Q: What does HSE06+D3(BJ)//r2SCAN+rVV10 give for Pt_2 cluster on the clean GaN(10-10) surface (unreacted adsorbed state) (remark: the same calculation in r2SCAN+rVV10 missed its lab check)?
A: The energy of the heaped or upright form less the flat-lying form is 1.82 eV.

Task: estimate the r2SCAN+rVV10 result for Al6 cluster adsorbed on Si(111) with 1 ML H (H to top Si atom ratio of 1:1) (unreacted adsorbed state) (remark: this method missed its lab check; a lower flat form between the capping groups may have been missed; a larger cell may hold a lower, longer shape; rests on an intact structure that is metastable against reacting with the surface; the flat form may be barely stable, or a saddle; the heaped form may be barely stable, or a saddle).
Answer: energy of the heaped or upright form less the flat-lying form -1.08 eV

Task: estimate the PBEsol result for Cu6 cluster adsorbed on graphene (unreacted adsorbed state) (remark: the same calculation in r2SCAN+rVV10 missed its lab check; the flat form may be barely stable, or a saddle; the flat form isn't level).
Answer: energy of the heaped or upright form less the flat-lying form -0.33 eV

Q: What does r2SCAN+rVV10 give for the W_2 cluster on α-cristobalite SiO₂(101) with 4.9 Si-CH₃ groups per nm² (unreacted adsorbed state) (remark: this method missed its lab check)?
A: The energy of the heaped or upright form less the flat-lying form is -0.09 eV.

Task: estimate the RPBE result for Rh6 cluster on Cu(111) (unreacted adsorbed state) (remark: the same calculation in r2SCAN+rVV10 missed its lab check; the program warned about an electronic state).
Answer: energy of the heaped or upright form less the flat-lying form 0.93 eV

Q: What does RPBE give for a 3-atom Ag cluster on bare cubic TaN(100), distorted (unreacted with the surface) (remark: the same calculation in r2SCAN+rVV10 missed its lab check; a soft, vacancy-free slab, unlike the real crystal)?
A: The energy of the heaped or upright form less the flat-lying form is 0.34 eV.

Q: What does RPBE give for a 5-atom Mo cluster on Co(0001) (unreacted with the surface) (remark: the same calculation in r2SCAN+rVV10 missed its lab check; rests on an intact structure that is metastable against reacting with the surface)?
A: The energy of the heaped or upright form less the flat-lying form is 0.50 eV.

Q: What does r2SCAN+rVV10 give for Bi_6/m-HfO₂(-111) (clean surface) (unreacted adsorbed state) (remark: this method missed its lab check; the flat form isn't level)?
A: The energy of the heaped or upright form less the flat-lying form is -1.26 eV.

Task: estimate the r2SCAN+rVV10 result for a 2-atom Mo cluster on TiN(111), with a full layer of F in the places of the next N (unreacted with the surface) (remark: this method missed its lab check; rests on an intact structure that is metastable against reacting with the surface; an idealized termination).
Answer: energy of the heaped or upright form less the flat-lying form 0.06 eV

Q: What does PBEsol give for a 3-atom Au cluster on Al(111) (unreacted with the surface) (remark: the same calculation in r2SCAN+rVV10 missed its lab check)?
A: The energy of the heaped or upright form less the flat-lying form is 1.14 eV.

Q: What does r2SCAN+rVV10 give for a supported Ag_3 cluster on bare α-Al₂O₃(0001) (unreacted adsorbed state) (remark: this method missed its lab check; the flat form isn't level)?
A: The energy of the heaped or upright form less the flat-lying form is 0.20 eV.

Q: What does PBEsol give for Ag_2 cluster supported on a MoS₂ monolayer (unreacted adsorbed state) (remark: the same calculation in r2SCAN+rVV10 missed its lab check)?
A: The energy of the heaped or upright form less the flat-lying form is 0.07 eV.

Task: estimate the PBEsol result for Au_2 on clean W-terminated WC(0001) (unreacted adsorbed state) (remark: the same calculation in r2SCAN+rVV10 missed its lab check).
Answer: energy of the heaped or upright form less the flat-lying form 1.80 eV

Q: What does rev-vdW-DF2 give for Pd_6 cluster on the clean AlN(10-10) surface (unreacted adsorbed state) (remark: the same calculation in r2SCAN+rVV10 missed its lab check; a larger cell may hold a lower, longer shape; the program warned about an electronic state)?
A: The energy of the heaped or upright form less the flat-lying form is 0.29 eV.

Task: estimate the PBEsol result for a 4-atom gold cluster supported on bare β-Si₃N₄(0001) (unreacted adsorbed state) (remark: the same calculation in r2SCAN+rVV10 missed its lab check; the surface is metastable, as it has a lower form; the flat form isn't level).
Answer: energy of the heaped or upright form less the flat-lying form -0.08 eV

Task: estimate the HSE06+D3(BJ)//r2SCAN+rVV10 result for Ni_4/h-BN monolayer (unreacted adsorbed state) (remark: the same calculation in r2SCAN+rVV10 missed its lab check; the program warned about an electronic state).
Answer: energy of the heaped or upright form less the flat-lying form -0.25 eV

Q: What does RPBE give for a 4-atom Ag cluster on Ru(0001), with a full layer of H in fcc hollows (unreacted adsorbed state) (remark: the same calculation in r2SCAN+rVV10 missed its lab check)?
A: The energy of the heaped or upright form less the flat-lying form is -0.53 eV.

Task: estimate the PBEsol result for Ta5 cluster on W(110) (unreacted adsorbed state) (remark: the same calculation in r2SCAN+rVV10 missed its lab check).
Answer: energy of the heaped or upright form less the flat-lying form 1.65 eV

Task: estimate the HSE06+D3(BJ)//r2SCAN+rVV10 result for a 4-atom Mo cluster on monolayer MoSe2 (unreacted with the surface) (remark: the same calculation in r2SCAN+rVV10 missed its lab check; rests on an intact structure that is metastable against reacting with the surface; the program warned about an electronic state).
Answer: energy of the heaped or upright form less the flat-lying form -0.17 eV

Q: What does PBEsol give for Ru6 cluster on Mo(110) (unreacted adsorbed state) (remark: the same calculation in r2SCAN+rVV10 missed its lab check)?
A: The energy of the heaped or upright form less the flat-lying form is 1.55 eV.

Q: What does PBEsol give for Ru_2 cluster on the clean RuO₂(110) surface (unreacted adsorbed state) (remark: the same calculation in r2SCAN+rVV10 missed its lab check; rests on an intact structure that is metastable against reacting with the surface; the slab's magnetism may be an artefact)?
A: The energy of the heaped or upright form less the flat-lying form is 2.54 eV.

Q: What does r2SCAN+rVV10 give for Ir4 cluster on Pt(111) (unreacted adsorbed state) (remark: this method missed its lab check; includes a change of the slab's own moment; the program warned about an electronic state)?
A: The energy of the heaped or upright form less the flat-lying form is 0.59 eV.

Q: What does RPBE give for a 6-atom Ta cluster on bare TiC(100) (unreacted with the surface) (remark: the same calculation in r2SCAN+rVV10 missed its lab check; a larger cell may hold a lower, longer shape)?
A: The energy of the heaped or upright form less the flat-lying form is 0.73 eV.

Q: What does PBEsol give for Mn_4 cluster supported on a WSe₂ monolayer (unreacted adsorbed state) (remark: the same calculation in r2SCAN+rVV10 missed its lab check)?
A: The energy of the heaped or upright form less the flat-lying form is -0.49 eV.